Within DFT-r2SCAN, monoclinic SrNb$_{2}$O$_{6}$ is found to have a ratio of bulk to shear moduli (K/G) of 1.92, a longitudinal sound velocity of 6.28 km s⁻¹, a transverse speed of sound of 3.48 km s⁻¹, an average acoustic velocity of 3.88 km s⁻¹, a T$_{Debye}$ of 488 K and an amorphous limit of the lattice thermal conductivity of 1.3 W/m-K.

Within r²SCAN+rVV10, monoclinic Ba$_{5}$GeO$_{4}$Br$_{6}$ (C2/c, #15) is found to have a minimum Ge–O interatomic distance of 1.76 Å, a minimum Ba–O interatomic distance of 2.60 Å and a minimum Ba–Br interatomic distance of 3.16 Å.

Within r²SCAN + SOC, orthorhombic Ba$_{5}$In$_{4}$Te$_{4}$Se$_{7}$ (Imm2, #44) is found to have a valence-band spin splitting of 0.00 meV, a valence-band spin-splitting strength α$_{v}$ of 0.08 eV Å, a spin splitting of the conduction band of 0.00 meV and a conduction band spin splitting parameter α$_{c}$ of 0.18 eV Å.

Within DFT-r2SCAN, the 99Ru Mössbauer parameters of monoclinic Nb$_{6}$RuIr$_{5}$ (C2/m, #12) is found to have a ruthenium isomer shift referenced to metallic ruthenium of -0.02 mm/s, a nuclear quadrupole coupling constant of ruthenium of 0.46 mm/s, an electric field gradient (EFG) V$_{zz}$ at ruthenium nuclei of 5.98 ×10²¹ V/m² and a quadrupole asymmetry parameter for ruthenium of 0.09.

Within r²SCAN+rVV10, In4SnTe7 (Pmn21) is found to have an electric field gradient (EFG) V$_{zz}$ at tin nuclei of -11.4 ×10²¹ V/m² and a quadrupole asymmetry parameter for tin of 0.70.

Within DFT-r2SCAN, Sr6Ag3Zn (P21/m) is found to have a volume of 37.3 Å³ per atom.

La2YMgC (P4/mmm) was studied in DFT-r2SCAN, where its electric field gradient (EFG) V$_{zz}$ at lanthanum nuclei equals -32.0 ×10²¹ V/m², its quadrupole asymmetry parameter for lanthanum equals 0.13, its La quadrupolar coupling magnitude equals 159 MHz, its maximum lanthanum nuclear quadrupole resonance (NQR) frequency equals 34.1 MHz, its electric field gradient (EFG) V$_{zz}$ at yttrium nuclei equals -25.9 ×10²¹ V/m² and its quadrupole asymmetry parameter for yttrium equals 0.00.

Within DFT-HSE06, K2CaH4 (I4/mmm) is found to have a calculated band gap of 4.56 eV.